Task: estimate the vdW-DF3-opt1 result for Ir₄ZnSn₇ in Fd3̄m (widely separated impurity pair) (remark: doubtful).
Answer: density of states within about 0.4 eV of the Fermi level 0.526 states/eV per atom

Task: estimate the DFT-r2SCAN result for Cr substituting for V in Nb3VS6 in P6322 (1 in 4).
Answer: density of states within about 0.4 eV of the Fermi level 0.137 states/eV per atom, spin polarisation near the Fermi level 76.16 %, net spin moment of the cell 9.078 μB and largest spin moment on one atom 2.929 μB

Q: What does DFT-r2SCAN give for a silicon-for-platinum substitution (Si_Pt) in FeSi-type PtAl (12.5% Si substitution)?
A: The density of states within about 0.4 eV of the Fermi level is 0.249 states/eV per atom.

Task: estimate the DFT-HSE06 result for a bromine-for-selenium substitution (Br_Se) (site 1 of 2) in Pd₃NiSe₆ in R3 (1 in every 24 substituted) (remark: doubtful).
Answer: density of states within about 0.4 eV of the Fermi level 0.354 states/eV per atom

Q: What does DFT (LDA) give for cubic Laves phase ScCo₂?
A: The density of states within about 0.4 eV of the Fermi level is 1.502 states/eV per atom, the spin polarisation near the Fermi level is -1.03 % and the largest spin moment on one atom is 0.018 μB.

Task: estimate the HSEsol result for a neutral boron interstitial (Bᵢ) in La₃Fe₂Cu₂Si₄ in Immm (33-atom host supercell).
Answer: density of states within about 0.4 eV of the Fermi level 0.449 states/eV per atom

Q: What does DFT-PBEsol give for a neutral hafnium-site vacancy (V_Hf) in HfPt₆Ag in P4/mmm (32-atom host supercell)?
A: The density of states within about 0.4 eV of the Fermi level is 0.854 states/eV per atom.

Q: What does DFT-r2SCAN give for Ta substituting for Ti (site 1 of 2) in TiCo3 in C2/m (1 in 9) (remark: doubtful)?
A: The density of states within about 0.4 eV of the Fermi level is 0.860 states/eV per atom, the spin polarisation near the Fermi level is -74.66 %, the net spin moment of the cell is 25.91 μB and the largest spin moment on one atom is 1.469 μB.

Task: estimate the DFT-PBEsol result for UAuCu4 in F-43m (remark: not the ground state).
Answer: density of states within about 0.4 eV of the Fermi level 1.435 states/eV per atom, spin polarisation near the Fermi level 70.17 % and largest spin moment on one atom 1.311 μB

Q: What does BEEF-vdW give for HfTa₅C₆ in P4/mmm?
A: The density of states within about 0.4 eV of the Fermi level is 0.299 states/eV per atom.

Q: What does rev-vdW-DF2 give for a neutral Sr interstitial in Sr2PtNi3Ge4 in P-4m2 (30-atom cell)?
A: The density of states within about 0.4 eV of the Fermi level is 0.475 states/eV per atom.

Task: estimate the DFT-PBEsol result for VZrCN in R-3m.
Answer: density of states within about 0.4 eV of the Fermi level 0.476 states/eV per atom

Task: estimate the DFT-r2SCAN result for a neutral iron-on-iridium antisite (Fe_Ir) in FeIr₄ZnGa₂ in P4/mmm (32-atom host supercell).
Answer: density of states within about 0.4 eV of the Fermi level 0.240 states/eV per atom, spin polarisation near the Fermi level -0.68 %, net spin moment of the cell 19.26 μB and largest spin moment on one atom 3.403 μB

Q: What does HISS give for Mg₃Y₃Rh₂Zn in P31m?
A: The density of states within about 0.4 eV of the Fermi level is 0.535 states/eV per atom.

Task: estimate the DFT-PBEsol result for a tellurium-for-bismuth substitution (Te_Bi) in Cu₂BiO₄ in C2/c (1 in every 4 substituted) (remark: doubtful: it relaxed to a cell whose proportions differ from the given one's by over 8%).
Answer: density of states within about 0.4 eV of the Fermi level 0.455 states/eV per atom, spin polarisation near the Fermi level 9.57 %, net spin moment of the cell 2.258 μB and largest spin moment on one atom 0.270 μB

Q: What does r²SCAN+SOC give for InCoF₆ in R3̄ (remark: doubtful: the run may have ended in a false, metastable or unconverged electronic or spin state)?
A: The density of states within about 0.4 eV of the Fermi level is 0.346 states/eV per atom.

Task: estimate the MS0 result for a cobalt-for-palladium substitution (Co_Pd) in RuPdP in F4̄3m (1 in every 8 substituted).
Answer: density of states within about 0.4 eV of the Fermi level 0.461 states/eV per atom

Q: What does HSE03 give for Ba₃Au₃Ag₂ in Cmcm?
A: The density of states within about 0.4 eV of the Fermi level is 0.410 states/eV per atom.

Task: estimate the DFT-PBEsol result for Sc₆Te₃SeS₂ in C2/m.
Answer: density of states within about 0.4 eV of the Fermi level 0.477 states/eV per atom, shear modulus (Hill average) 46.12 GPa, Young's modulus (Hill average) 117.0 GPa, Poisson's ratio (Hill average) 0.268, longitudinal speed of sound in a polycrystal 5.264 km/s and transverse speed of sound in a polycrystal 2.962 km/s

Task: estimate the r²SCAN+SOC result for Ba₃SrZn₈Al₂Sn₆ in Fmm2 (remark: doubtful).
Answer: density of states within about 0.4 eV of the Fermi level 0.237 states/eV per atom

Task: estimate the MGGAC result for an aluminum-for-platinum substitution (Al_Pt) in Mg₂PtSn in P4/mmm (1 in every 8 substituted).
Answer: density of states within about 0.4 eV of the Fermi level 0.331 states/eV per atom

Q: What does r²SCAN+rVV10 give for NbIr₅ in P2/m?
A: The density of states within about 0.4 eV of the Fermi level is 0.629 states/eV per atom.

Q: What does r²SCAN+rVV10 give for W₂CoPt in I4/mmm?
A: The density of states within about 0.4 eV of the Fermi level is 0.652 states/eV per atom.

Task: estimate the DFT-PBEsol result for Ba₄Pt₄Ga₆SnPb in P1.
Answer: density of states within about 0.4 eV of the Fermi level 0.515 states/eV per atom and energy of mixing from Ba2Pt2Ga3Sn and Ba2Pt2Ga3Pb in the Cm structure 0.287 meV/atom